Calculated properties

kalsilite (KAlSiO4) [P63], -3% isotropic strain within the (11-20) plane
functional: optB88-vdW
remark: doubtful
hole eff. mass (directional harmonic avg.): 2.054 m_e

CaLuScTe2Se2 [P2/m]
functional: revPBE
hole eff. mass (directional harmonic avg.): 0.273 m_e